DFT (r2SCAN) gives gallium dissolved at low concentration in orthorhombic TiGe [Pnma] a heat of solution of Ga of 0.02 eV, a heat of solution of Ga at saturation of 0.11 eV and a change of volume by one atom of Ga of 0.4 Å³. DFT (r2SCAN) gives gallium dissolved at low concentration in rhombohedral TiNbC2 [R-3m] a heat of solution of Ga of 2.98 eV, a heat of solution of Ga at saturation of 3.00 eV and a change of volume by one atom of Ga of -1.2 Å³. DFT (r2SCAN) predicts that gallium dissolved at low concentration in trigonal Ta2N [P-31m] has a heat of solution of Ga of 2.13 eV, a heat of solution of Ga at saturation of 2.48 eV and a change of volume by one atom of Ga of 0.1 Å³. DFT (r2SCAN) gives gallium dissolved at low concentration in hexagonal TiGe2 [P6222] a heat of solution of Ga of 0.14 eV, a heat of solution of Ga at saturation of 0.23 eV, a change of volume by one atom of Ga of 0.8 Å³ and an excess of the heat at saturation over that from the element of 0.09 eV. DFT (r2SCAN) gives gallium dissolved at low concentration in B19 MoIr [Pmma] a heat of solution of Ga of -0.32 eV, a heat of solution of Ga at saturation of 0.25 eV and a change of volume by one atom of Ga of 0.4 Å³.